Computed values

ωB97M-V//ωB97X-D3(BJ) run on protonolysis reaction Rh(CH2CHCH2)3(g) + HCl(g) → Rh(CH2CHCH2)2Cl(g) + CH3CHCH2(g) finished: Eckart transmission coefficient for the highest-energy transition state at 100 °C = 2.3, Eckart transmission coefficient for the highest-energy transition state at 200 °C = 1.7, Eckart transmission coefficient for the highest-energy transition state at 300 °C = 1.4, Eckart transmission coefficient for the highest-energy transition state at 400 °C = 1.3
r2SCAN run on cubic Cu (space group Fm-3m, no. 225), B_i-C_i defect pair, supercell of 108 sites, d(B–C) = 2.87 Å, 2 host neighbors in common, CN(B–Cu) = 6, CN(C–Cu) = 6 (remark: not checked against measurements; the lone B has another site of nearly the same energy) finished: binding energy E_b (positive values indicate an attractive interaction) = -0.216 eV
PBEsol run on cubic Y2O3, migration of the Si interstitial, path: the lowest for long-range travel, charge +4 (remark: not checked against measurements) finished: minimum eigenvalue of ΔP_ij = P_ij(saddle) − ⟨P_ij(ground state)⟩, averaged over orientations, P being the elastic dipole tensor (positive for expansion) = -12.0 eV, middle principal value of the elastic dipole difference between the transition state and the orientational average of the ground state, positive for expansion = -1.7 eV, largest eigenvalue of ΔP_ij = P_ij(saddle) − ⟨P_ij(ground state)⟩ averaged over orientations (positive for lattice expansion) = 1.1 eV
HSE06 on r2SCAN geometries run on amorphous In-Ga-Zn oxide (In:Ga:Zn = 1:4:1), O atom (bonded to 3 Ga; 2.91 Å from the defect) at an O vacancy (charge +2; the missing O was bonded to 1 In and 2 Ga; nearest metals Ga at 2.4 Å, In at 2.5 Å, Ga at 2.9 Å, Ga at 2.9 Å and Ga at 3.3 Å) (remark: such values missed their lab check; a learned potential made the glass) finished: ¹⁷O quadrupole coupling C_Q (eQV_zz/h) = 5.08 MHz
PBE0-D3(BJ) on r2SCAN+rVV10 geometries run on Si4O5N2 (amorphous), one triplet O2 molecule, most favorable site in one cell, center to nearest glass atom 3.04 Å before insertion, shortest contact after insertion 3.00 Å for O–O (remark: not checked against measurements; a learned potential made the glass; the search can miss sites where the gas takes an electron or reacts) finished: insertion energy (from the gas phase, negative when bound) = -0.22 eV
r2SCAN with half a core hole run on amorphous InGaZnO4, O atom (neighbours Ga at 1.92 Å (which has 5 O), Zn at 1.98 Å (5 O), Zn at 2.02 Å (4 O), In at 2.24 Å (6 O)), defect-free, quenched sample 7, rearranged to a lower form, 1 eV broadening, energy scale calibrated to ZnO's measured peak (remark: not checked against measurements; a learned potential made the glass) finished: maximum cross-section σ_max of the 1st of 3 O K-edge absorption peaks = 1.37 Mb, maximum cross-section σ_max of O K-edge absorption peak 2 of 3 = 0.66 Mb, σ_abs at the 3rd of 3 O K-edge peaks = 0.92 Mb
PBE0-D3(BJ) on r2SCAN+rVV10 geometries run on amorphous La2Si2O7, reaction La-O + H2O → La-OH + H-O of one molecule with one La-O bond, at one 2.51 Å bond picked as typical, with the attacked La bonded to 7 O, and the leaving O to 1 Si and 2 La at angles of 97° and 136° to the bond (remark: barely checked against measurements; a learned potential made the glass; other bonds change too; probably about 0.2 eV too low, to judge by coupled cluster on molecules; the search is unsure in glasses with a metal) finished: energy of the transition state with respect to the separated reactants (free molecule and glass) = 0.24 eV, E_TS − E(lowest state of the molecule beside the bond) = 0.53 eV
r2SCAN+rVV10 run on unsupported c-HfO2(111) film (P-43m, 5 cation layers), 2 O replaced by NH on each surface per 44 Å² cell (remark: not checked against measurements; the film left that phase as it relaxed, and what it became depends on the search; sensitive to the arrangement of H) finished: mean bond length of NH with 2 nearest-neighbour cations at the face of lower vacuum energy = 2.14 Å, ⟨q_Bader⟩ for NH coordinated by 2 cations on the lower-E_vac surface = -1.22 e, mean bond length of NH with 3 nearest-neighbour cations at the face of lower vacuum energy = 2.27 Å, ⟨q_Bader⟩ for NH coordinated by 3 cations on the lower-E_vac surface = -1.24 e, mean cation–O bond length for 3-coordinate O on the lower-vacuum-level side = 2.14 Å, ⟨q_Bader⟩ of O bound to 3 cations at the lower-E_vac surface = -1.35 e
ωB97X-D3(BJ) run on transition state of the gas-phase protolysis Pt(MeCp)(CH3)3 + CH3CH(CH3)OH → Pt(CH3CH(CH3)O)(MeCp)(CH3)2 + CH4, singlet pathway finished: magnitude of the imaginary vibrational frequency = 1367 cm⁻¹, net charge of the first reactant fragment from Hirshfeld population analysis = 0.16 e
transition-state theory on r2SCAN+rVV10 run on (0001) surface of wurtzite CoO bearing 5.7 bridging OH groups per square nanometre, representing cobalt native oxide, tricarbonyl(trimethylenemethane)ruthenium adsorbed, 1.40 nm² supercell (remark: not checked against measurements) finished: k_B T² d ln k_des/dT for molecular desorption at 250 °C = 0.57 eV, base-10 logarithm of the Arrhenius A factor for non-dissociative desorption in s⁻¹ at 250 °C = 17.1, base-10 logarithm of the rate constant for desorption of the intact molecule in s⁻¹ at 150 °C = 10.3, base-10 logarithm of the rate constant for desorption of the intact molecule in s⁻¹ at 250 °C = 11.6, base-10 logarithm of the rate constant for desorption of the intact molecule in s⁻¹ at 350 °C = 12.4, base-10 logarithm of the rate constant for desorption of the intact molecule in s⁻¹ at 450 °C = 13.1
LC-ωPBE-D3(BJ)/SMD//B3LYP-D4 run on Ti–N bond scission by H3PO4(aq) in the Ti(OH)3-NHTi(OH)3 cluster model of an oxidized Ti nitride surface, 3 additional explicit waters, etchant concentration 1 mol/L, via initial coordination of the entering group to the metal (remark: this method missed its lab check; includes the metal's uptake of water; the metal may hold too few waters; forms with a further bridge, which can be much lower, were left out) finished: ΔG of the reactant complex vs. separated reactants (25 °C) = -18.9 kJ/mol, first transition-state free energy referenced to the reactants at infinite separation (titanium–oxygen bond formation, 25 °C) = -6.6 kJ/mol, Gibbs free energy change from the separated reactants to the bond-intact intermediate bearing a new non-water ligand on the metal center at 25 °C = -60.6 kJ/mol, G_rel(TS2) at 25 °C (Ti–N bond rupture, isolated reactants = 0) = -19.8 kJ/mol, Gibbs free energy change from the separated reactants to the product complex at 25 °C = -81.9 kJ/mol
r2SCAN+rVV10 run on bare α-quartz SiO2(0001), closed by siloxane bridges, band of the scissor of CH2 bonded to C and N (mixed with the antisymmetric deformation of CH3 bonded to N; antisymmetric deformation of CH3 bonded to C; the lower in wavenumber of 2 such; one mode per cell) at the reacting site after the step Hf(NEtMe)4 → Hf(NEtMe)3* + NEtMe*, cell area 1.4 nm² (remark: such values missed their lab check in r2SCAN+rVV10; the product may have lower forms) finished: ν̃_harm = 1458 cm⁻¹